| Crystal | System | Theory | Remark | Stable charge across the gap of SnO [e] |
|---|---|---|---|---|
| interstitial H near the interface of amorphous Al2O3 on SnO(001) | depth of 0.4 Å in amorphous Al2O3 from interface 1, 1 O neighbor(s) in charge state +1, 1 Sn neighbor(s) in charge state -1 | r²SCAN+rVV10 | one site in one model; shallow levels aren't counted | 1 |